When MgZnO2 (R3m) (-1.6% biaxial strain in the (0001) plane) is calculated with PET-MAD-S 1.6 (machine-learned potential), the volume is 11.6 Å³/atom.